| compound | system | theory | remark | binding energy E_b of the fluorine 1s level with respect to the vacuum level of the surface without adsorbates (calibrated to one measured line) [eV] |
|---|---|---|---|---|
| Si0.5Ge0.5(100), with OH on each dimer's Si and H on its Ge, on alternate sides of the row | F atom (bonded to Si of the surface) of reacted NF3 (split into F2N (on Ge) and F (on Si)), coverage 0.82 per nm² | r2SCAN ΔSCF on r2SCAN+rVV10 geometries | one random arrangement of the alloy; other products may be lower | 690.10 |
| (001)-oriented monoclinic HfO2 after surface hydroxylation (7.6 × 10¹⁴ OH/cm² in bridging sites) | F atom (bonded to Hf of the surface; accepting an H bond from O) of reacted XeF2 (split into Xe (with no bond to the surface) and 2 × F (on Hf)), adsorbed at an areal density of 0.95/nm² | PBEsol ΔSCF on r2SCAN+rVV10 geometries | its lab check passed, but had no case like this; other products may be lower | 688.48 |
| Si(100)-(2×1) with every dimer capped by one NH2 and one H, the NH2 groups aligned on one side of the row | F atom (in C4F6; bonded to C; one of 6 alike) of reacted hexafluorobutadiene (turned into C4H4F6N2 (with H4N2 from the slab, on Si)), adsorbed at an areal density of 0.85/nm² | r2SCAN ΔSCF on r2SCAN+rVV10 geometries | its lab check passed, but had no case like this; other products may be lower | 690.99 |
| AlN(0001), with NH2 on three in four of the top Al atoms and NH3 on the rest | F atom (in ClF, which has no bond to the surface; bonded to Cl) of reacted ClF3 (split into ClF2 (with no bond to the surface) and F (on H)), coverage 1.00 per nm² | r2SCAN ΔSCF on r2SCAN+rVV10 geometries | its lab check passed, but had no case like this; the slab has an unscreened polarization field; the slab's own field lowers the top's lines by roughly 0.55 eV against the substrate's; other products may be lower; less sure, as electrons probably drifted into a level that the hole pulls down | 688.06 |